DFT results

| Crystal | Case | Theory | Remark | Result |
|---|---|---|---|---|
| short-circuited WN(0001)/ZrO₂(111)/WN(0001) capacitor with a polar Pca2_1 film and W-terminated electrodes | 6 cation planes thick, NiAs-type WN strained to fit the film, abrupt single-domain model, polarization counted from cubic fluorite | LDA on r2SCAN+rVV10 geometries | the same calculation in HSE06 missed its lab check | φBn at the interface where P points from the electrode into the film 0.96 eV; electron Schottky barrier height with polarization pointing toward the interface 1.50 eV; hole SBH at the interface on the tail side of the polarization vector 2.81 eV; hole barrier height for polarization directed toward the interface 2.27 eV |
| short-circuited TiN(111)/Hf₀.₅Zr₀.₅O₂(001)/TiN(111) capacitor with a polar Pca2_1 film and Ti-terminated electrodes | 8 cation planes thick, ordered alloy, rock-salt TiN strained to fit the film, abrupt single-domain model, polarization counted from cubic fluorite, with 1 O added for each outermost cation at its top interface, polarized away from the top interface | TASK on r2SCAN+rVV10 geometries | the same calculation in HSE06 missed its lab check; the film became distorted at an interface | φBn at the interface where P points from the electrode into the film 1.77 eV; electron Schottky barrier height with polarization pointing toward the interface 0.61 eV; hole SBH at the interface on the tail side of the polarization vector 3.52 eV; hole barrier height for polarization directed toward the interface 4.68 eV |
| a shorted capacitor of tetragonal (P4mm) PbTiO3 (001) between SrO-ended SrRuO3(001) electrodes | 17 cation planes thick, ending in TiO2, cubic perovskite SrRuO3 strained to fit the film, abrupt single-domain model, with Hf in place of all the outermost cations at its top interface, polarized toward the top interface | RPBE on r2SCAN+rVV10 geometries | the same calculation in HSE06 missed its lab check; sensitive to spin; a band edge is near the Fermi level in r2SCAN+rVV10, so carriers may spill into the film | φBn at the interface where P points from the electrode into the film 1.38 eV; electron Schottky barrier height with polarization pointing toward the interface -0.01 eV; hole SBH at the interface on the tail side of the polarization vector 0.32 eV; hole barrier height for polarization directed toward the interface 1.70 eV |
| ferroelectric o-phase (Pca21) Hf₀.₅Zr₀.₅O₂ (111) layer between two grounded Ru (0001) contacts | 6 cation planes thick, ordered alloy, hcp Ru strained to fit the film, abrupt single-domain model, polarization counted from cubic fluorite, with 1/2 N added for each outermost cation at its top interface, polarized toward the top interface | r2SCAN+rVV10 | the same calculation in HSE06 missed its lab check | φBn at the interface where P points from the electrode into the film 1.87 eV; electron Schottky barrier height with polarization pointing toward the interface 2.16 eV; hole SBH at the interface on the tail side of the polarization vector 2.72 eV; hole barrier height for polarization directed toward the interface 2.43 eV |
| Ag(110)/wz-AlN(0001)/Ag(110) heterostructure under short-circuit conditions | 8 cation planes thick, fcc Ag strained to fit the film, abrupt single-domain model | PBEsol with a finer k-mesh on r2SCAN+rVV10 geometries | the same calculation in HSE06 missed its lab check; the electrode is strained by up to 7.0%; an electrode reconstructed | φBn at the interface where P points from the electrode into the film 3.44 eV; electron Schottky barrier height with polarization pointing toward the interface 2.15 eV; hole SBH at the interface on the tail side of the polarization vector 0.74 eV; hole barrier height for polarization directed toward the interface 2.03 eV |
| short-circuited Rh/o-Hf₀.₅Zr₀.₅O₂/Rh heterostructure (polar Pca2_1 phase, all layers (001)-oriented) | 8 cation planes thick, ordered alloy, fcc Rh strained to fit the film, abrupt single-domain model, polarization counted from cubic fluorite | r2SCAN+rVV10 | the same calculation in HSE06 missed its lab check; the electrode is strained by up to 6.2%; an electrode reconstructed | φBn at the interface where P points from the electrode into the film 2.25 eV; electron Schottky barrier height with polarization pointing toward the interface 2.65 eV; hole SBH at the interface on the tail side of the polarization vector 2.35 eV; hole barrier height for polarization directed toward the interface 1.96 eV |
| short-circuited IrAl(001)/Al₀.₆₇Sc₀.₃₃N(0001)/IrAl(001) capacitor with a wurtzite film and Al-terminated electrodes | 8 cation planes thick, ordered alloy with zigzag chains of the rarer cation, CsCl-type IrAl strained to fit the film, abrupt single-domain model | HSE06 band edges on the r2SCAN+rVV10 line-up | this method missed its lab check; the electrode is strained by up to 5.7% | φBn at the interface where P points from the electrode into the film 0.69 eV; electron Schottky barrier height with polarization pointing toward the interface 1.93 eV; hole SBH at the interface on the tail side of the polarization vector 3.66 eV; hole barrier height for polarization directed toward the interface 2.42 eV |
| Ru(0001)/P21/c-ZrO₂(001)/Ru(0001) heterostructure in short circuit | 8 cation planes thick, clamped to the polar phase's lattice, twofold axis a along the polar phase's long axis, hcp Ru strained to fit the film, abrupt single-domain model | LDA on r2SCAN+rVV10 geometries | the same calculation in HSE06 missed its lab check; the electrode is strained by up to 5.5% | n-type Schottky barrier height ΦBn (mean of the two interfaces) 0.88 eV; ΦBp (mean of top and bottom interfaces) 2.73 eV |
| shorted GaN thin-film capacitor (wurtzite structure, (0001) orientation) with WN(0001) electrodes terminated by tungsten | 8 cation planes thick, NiAs-type WN strained to fit the film, single domain | r2SCAN+rVV10 | the same calculation in HSE06 missed its lab check; an interface reacted; carriers spilled into the film in r2SCAN+rVV10, so barriers and fields reflect a pinned band edge, not the interface; in GaN, electron barriers came out too high and hole barriers too low | φBn at the interface where P points from the electrode into the film -0.39 eV; electron Schottky barrier height with polarization pointing toward the interface 0.26 eV; hole SBH at the interface on the tail side of the polarization vector 2.69 eV; hole barrier height for polarization directed toward the interface 2.04 eV |
| (0001)-oriented wurtzite GaN between short-circuited (110)-oriented RuAl electrodes | 8 cation planes thick, CsCl-type RuAl strained to fit the film, abrupt single-domain model | r2SCAN+rVV10 | the same calculation in HSE06 missed its lab check; the electrode is strained by up to 7.6%; in GaN, electron barriers came out too high and hole barriers too low | φBn at the interface where P points from the electrode into the film 0.88 eV; electron Schottky barrier height with polarization pointing toward the interface 1.29 eV; hole SBH at the interface on the tail side of the polarization vector 1.43 eV; hole barrier height for polarization directed toward the interface 1.03 eV |
| a shorted capacitor of wurtzite Al0.67Sc0.33N (0001) on Ti-ended TiN(111) and under Al(111) | 8 cation planes thick, ordered alloy with zigzag chains of the rarer cation, rock-salt TiN and fcc Al strained to fit the film, abrupt single-domain model, polarized away from the top interface | LDA on r2SCAN+rVV10 geometries | the same calculation in HSE06 missed its lab check; the bottom electrode is strained by up to 5.6%; an electrode reconstructed | φBn at the interface where P points from the electrode into the film 0.84 eV; electron Schottky barrier height with polarization pointing toward the interface 1.47 eV; hole SBH at the interface on the tail side of the polarization vector 2.08 eV; hole barrier height for polarization directed toward the interface 1.44 eV |
| short-circuited TiN(111)/AlN(0001)/TiN(111) capacitor with a wurtzite film and N-terminated electrodes | 8 cation planes thick, rock-salt TiN strained to fit the film, abrupt single-domain model | PBEsol in Quantum ESPRESSO on r2SCAN+rVV10 geometries | the same calculation in HSE06 missed its lab check; an electrode reconstructed; sensitive to the k-mesh | φBn at the interface where P points from the electrode into the film 2.35 eV; electron Schottky barrier height with polarization pointing toward the interface 2.72 eV; hole SBH at the interface on the tail side of the polarization vector 1.87 eV; hole barrier height for polarization directed toward the interface 1.50 eV |
| short-circuited HfN(111)/Al₀.₆₇Sc₀.₃₃N(0001)/HfN(111) capacitor with a wurtzite film and Hf-terminated electrodes | 8 cation planes thick, ordered alloy with zigzag chains of the rarer cation, rock-salt HfN strained to fit the film, abrupt single-domain model | PBEsol with a finer k-mesh on r2SCAN+rVV10 geometries | the same calculation in HSE06 missed its lab check; a band edge is near the Fermi level in r2SCAN+rVV10, so carriers may spill into the film | φBn at the interface where P points from the electrode into the film 0.49 eV; electron Schottky barrier height with polarization pointing toward the interface 0.09 eV; hole SBH at the interface on the tail side of the polarization vector 2.20 eV; hole barrier height for polarization directed toward the interface 2.61 eV |
| a shorted capacitor of tetragonal (P4mm) BaTiO3 (001) between Ru-ended RuAl(001) electrodes | 17 cation planes thick, ending in TiO2, CsCl-type RuAl strained to fit the film, abrupt single-domain model | HSE06 band edges on the r2SCAN+rVV10 line-up | this method missed its lab check; the electrode is strained by up to 5.9%; carriers spilled into the film in r2SCAN+rVV10, so barriers and fields reflect a pinned band edge, not the interface | φBn at the interface where P points from the electrode into the film 0.99 eV; electron Schottky barrier height with polarization pointing toward the interface 0.32 eV; hole SBH at the interface on the tail side of the polarization vector 2.32 eV; hole barrier height for polarization directed toward the interface 3.00 eV |
| a shorted capacitor of polar (Pca21) Hf0.5Zr0.5O2 (001) between Mo(110) electrodes | 8 cation planes thick, ordered alloy, bcc Mo strained to fit the film, abrupt single-domain model, polarization counted from cubic fluorite, with 1/2 O removed and 1/2 F added for each outermost cation at its top interface, polarized away from the top interface | r2SCAN+rVV10 | the same calculation in HSE06 missed its lab check | φBn at the interface where P points from the electrode into the film 1.55 eV; electron Schottky barrier height with polarization pointing toward the interface 1.43 eV; hole SBH at the interface on the tail side of the polarization vector 3.06 eV; hole barrier height for polarization directed toward the interface 3.18 eV |
| tetragonal PbTiO₃(001) thin film (space group P4mm) with iridium (001) top and bottom electrodes shorted together | 17 cation planes thick, ending in TiO2, fcc Ir strained to fit the film, abrupt single-domain model | spin-polarized r2SCAN+rVV10 on geometries relaxed without spin | the same calculation in HSE06 missed its lab check; carriers spilled into the film in r2SCAN+rVV10, so barriers and fields reflect a pinned band edge, not the interface | φBn at the interface where P points from the electrode into the film 0.49 eV; electron Schottky barrier height with polarization pointing toward the interface -0.39 eV; hole SBH at the interface on the tail side of the polarization vector 1.50 eV; hole barrier height for polarization directed toward the interface 2.38 eV |
| Pt(111)/wz-Al₀.₆₇Sc₀.₃₃N(0001)/Pt(111) heterostructure under short-circuit conditions | 8 cation planes thick, ordered alloy with zigzag chains of the rarer cation, fcc Pt strained to fit the film, abrupt single-domain model, with Mg in place of all the outermost cations at its top interface, polarized away from the top interface | spin-polarized r2SCAN+rVV10 on geometries relaxed without spin | the same calculation in HSE06 missed its lab check | φBn at the interface where P points from the electrode into the film 2.17 eV; electron Schottky barrier height with polarization pointing toward the interface 2.11 eV; hole SBH at the interface on the tail side of the polarization vector 1.10 eV; hole barrier height for polarization directed toward the interface 1.16 eV |
| t-BaTiO₃(001) (space group P4mm) between TiN(001) electrodes in short circuit | 16 cation planes thick, ending in TiO2 below and BaO above, rock-salt TiN strained to fit the film, abrupt single-domain model, polarized toward the top interface | r2SCAN+rVV10 | the same calculation in HSE06 missed its lab check; the electrode is strained by up to 6.1%; carriers spilled into the film in r2SCAN+rVV10, so barriers and fields reflect a pinned band edge, not the interface | φBn at the interface where P points from the electrode into the film -0.02 eV; electron Schottky barrier height with polarization pointing toward the interface -0.21 eV; hole SBH at the interface on the tail side of the polarization vector 2.24 eV; hole barrier height for polarization directed toward the interface 2.43 eV |
| ferroelectric o-phase (Pca21) HfO₂ (001) layer between two grounded Cu (111) contacts | 8 cation planes thick, fcc Cu strained to fit the film, abrupt single-domain model, polarization counted from cubic fluorite | HSE06 band edges on the r2SCAN+rVV10 line-up | this method missed its lab check; the electrode is strained by up to 5.3% | φBn at the interface where P points from the electrode into the film 2.96 eV; electron Schottky barrier height with polarization pointing toward the interface 3.21 eV; hole SBH at the interface on the tail side of the polarization vector 3.21 eV; hole barrier height for polarization directed toward the interface 2.96 eV |
| short-circuited TiN(111)/Al₀.₆₇Sc₀.₃₃N(0001)/TiN(111) capacitor with a wurtzite film and Ti-terminated electrodes | 6 cation planes thick, ordered alloy with zigzag chains of the rarer cation, rock-salt TiN strained to fit the film, abrupt single-domain model | TASK on r2SCAN+rVV10 geometries | the same calculation in HSE06 missed its lab check; the electrode is strained by up to 5.6%; the film is so thin that its interfaces distort its middle | φBn at the interface where P points from the electrode into the film 0.65 eV; electron Schottky barrier height with polarization pointing toward the interface 2.13 eV; hole SBH at the interface on the tail side of the polarization vector 3.25 eV; hole barrier height for polarization directed toward the interface 1.77 eV |
| tetragonal BaTiO₃(001) thin film (space group P4mm) with aluminum (001) top and bottom electrodes shorted together | 17 cation planes thick, ending in TiO2, fcc Al strained to fit the film, abrupt single-domain model | PBEsol with a finer k-mesh on r2SCAN+rVV10 geometries | the same calculation in HSE06 missed its lab check; carriers spilled into the film in r2SCAN+rVV10, so barriers and fields reflect a pinned band edge, not the interface | φBn at the interface where P points from the electrode into the film -0.18 eV; electron Schottky barrier height with polarization pointing toward the interface -0.20 eV; hole SBH at the interface on the tail side of the polarization vector 1.99 eV; hole barrier height for polarization directed toward the interface 2.01 eV |
| Ir(110)/wz-AlN(0001)/Ir(110) heterostructure under short-circuit conditions | 8 cation planes thick, fcc Ir strained to fit the film, abrupt single-domain model | RPBE on r2SCAN+rVV10 geometries | the same calculation in HSE06 missed its lab check | φBn at the interface where P points from the electrode into the film 2.89 eV; electron Schottky barrier height with polarization pointing toward the interface 2.41 eV; hole SBH at the interface on the tail side of the polarization vector 1.43 eV; hole barrier height for polarization directed toward the interface 1.91 eV |
| a shorted capacitor of polar (Pca21) Hf0.5Zr0.5O2 (001) between N-ended MoN(0001) electrodes | 8 cation planes thick, ordered alloy, NiAs-type MoN strained to fit the film, abrupt single-domain model, polarization counted from cubic fluorite | r2SCAN+rVV10 | the same calculation in HSE06 missed its lab check; the electrode is strained by up to 8.1%; an electrode reconstructed | φBn at the interface where P points from the electrode into the film 2.63 eV; electron Schottky barrier height with polarization pointing toward the interface 2.98 eV; hole SBH at the interface on the tail side of the polarization vector 2.00 eV; hole barrier height for polarization directed toward the interface 1.65 eV |
| tetragonal BaTiO₃(001) film (space group P4mm) between two short-circuited RuO₂-terminated SrRuO₃(001) electrodes | 17 cation planes thick, ending in BaO, cubic perovskite SrRuO3 strained to fit the film, abrupt single-domain model, with Ca in place of all the outermost cations at its top interface, polarized toward the top interface | spin-polarized r2SCAN+rVV10 on geometries relaxed without spin | the same calculation in HSE06 missed its lab check; sensitive to spin | φBn at the interface where P points from the electrode into the film 0.96 eV; electron Schottky barrier height with polarization pointing toward the interface 0.18 eV; hole SBH at the interface on the tail side of the polarization vector 1.25 eV; hole barrier height for polarization directed toward the interface 2.02 eV |
| tetragonal KNbO₃(001) thin film (space group P4mm) with palladium (001) top and bottom electrodes shorted together | 17 cation planes thick, ending in NbO2, fcc Pd strained to fit the film, abrupt single-domain model | HSE06 band edges on the r2SCAN+rVV10 line-up | this method missed its lab check; sensitive to the k-mesh; carriers spilled into the film in r2SCAN+rVV10, so barriers and fields reflect a pinned band edge, not the interface | φBn at the interface where P points from the electrode into the film 0.17 eV; electron Schottky barrier height with polarization pointing toward the interface -0.22 eV; hole SBH at the interface on the tail side of the polarization vector 2.73 eV; hole barrier height for polarization directed toward the interface 3.13 eV |
| a shorted capacitor of tetragonal (P4mm) BaTiO3 (001) between V(001) electrodes | 17 cation planes thick, ending in BaO, bcc V strained to fit the film, abrupt single-domain model, polarity named as it started | r2SCAN+rVV10 | the same calculation in HSE06 missed its lab check; the electrode is strained by up to 5.9%; the film lost most of its polarization as it relaxed; carriers spilled into the film in r2SCAN+rVV10, so barriers and fields reflect a pinned band edge, not the interface; rough, as the potential in the film isn't linear | φBn at the interface where P points from the electrode into the film -0.43 eV; electron Schottky barrier height with polarization pointing toward the interface -0.45 eV; hole SBH at the interface on the tail side of the polarization vector 2.58 eV; hole barrier height for polarization directed toward the interface 2.61 eV |
| a shorted capacitor of polar (Pca21) ZrO2 (001) between Co-ended CoSi2(001) electrodes | 8 cation planes thick, fluorite-type CoSi2 strained to fit the film, abrupt single-domain model, polarization counted from cubic fluorite | HSE06 band edges on the r2SCAN+rVV10 line-up | this method missed its lab check | φBn at the interface where P points from the electrode into the film 1.86 eV; electron Schottky barrier height with polarization pointing toward the interface 2.97 eV; hole SBH at the interface on the tail side of the polarization vector 3.71 eV; hole barrier height for polarization directed toward the interface 2.59 eV |
| short-circuited ZrN(111)/Al₀.₇₅Sc₀.₂₅N(0001)/ZrN(111) capacitor with a wurtzite film and Zr-terminated electrodes | 8 cation planes thick, ordered alloy with zigzag chains of the rarer cation, rock-salt ZrN strained to fit the film, abrupt single-domain model | PBEsol on r2SCAN+rVV10 geometries | the same calculation in HSE06 missed its lab check; a band edge is near the Fermi level in r2SCAN+rVV10, so carriers may spill into the film | φBn at the interface where P points from the electrode into the film 0.17 eV; electron Schottky barrier height with polarization pointing toward the interface 1.21 eV; hole SBH at the interface on the tail side of the polarization vector 3.52 eV; hole barrier height for polarization directed toward the interface 2.48 eV |
| metal–ferroelectric–metal stack (P4mm KNbO₃ (001) film, NiAl (001) electrodes with Ni termination, short-circuited) | 17 cation planes thick, ending in NbO2, CsCl-type NiAl strained to fit the film, abrupt single-domain model | r2SCAN+rVV10 | the same calculation in HSE06 missed its lab check; sensitive to the k-mesh; carriers spilled into the film in r2SCAN+rVV10, so barriers and fields reflect a pinned band edge, not the interface | φBn at the interface where P points from the electrode into the film -0.04 eV; electron Schottky barrier height with polarization pointing toward the interface -0.44 eV; hole SBH at the interface on the tail side of the polarization vector 2.02 eV; hole barrier height for polarization directed toward the interface 2.42 eV |
| short-circuited NbN(111)/GaN(0001)/NbN(111) capacitor with a wurtzite film and N-terminated electrodes | 8 cation planes thick, rock-salt NbN strained to fit the film, abrupt single-domain model | LDA on r2SCAN+rVV10 geometries | the same calculation in HSE06 missed its lab check; in GaN, electron barriers came out too high and hole barriers too low | φBn at the interface where P points from the electrode into the film 1.30 eV; electron Schottky barrier height with polarization pointing toward the interface 0.95 eV; hole SBH at the interface on the tail side of the polarization vector 0.68 eV; hole barrier height for polarization directed toward the interface 1.04 eV |
| a shorted capacitor of wurtzite GaN (0001) between Al(111) electrodes | 8 cation planes thick, fcc Al strained to fit the film, single domain | LDA on r2SCAN+rVV10 geometries | the same calculation in HSE06 missed its lab check; an electrode reconstructed; an interface reacted; sensitive to the k-mesh; in GaN, electron barriers came out too high and hole barriers too low | φBn at the interface where P points from the electrode into the film 0.47 eV; electron Schottky barrier height with polarization pointing toward the interface 0.61 eV; hole SBH at the interface on the tail side of the polarization vector 1.50 eV; hole barrier height for polarization directed toward the interface 1.37 eV |
| tetragonal KNbO₃(001) thin film (space group P4mm) with platinum (001) top and bottom electrodes shorted together | 17 cation planes thick, ending in NbO2, fcc Pt strained to fit the film, abrupt single-domain model | HSE06 band edges on the r2SCAN+rVV10 line-up | this method missed its lab check; sensitive to the k-mesh; carriers spilled into the film in r2SCAN+rVV10, so barriers and fields reflect a pinned band edge, not the interface | φBn at the interface where P points from the electrode into the film 0.27 eV; electron Schottky barrier height with polarization pointing toward the interface -0.25 eV; hole SBH at the interface on the tail side of the polarization vector 2.64 eV; hole barrier height for polarization directed toward the interface 3.16 eV |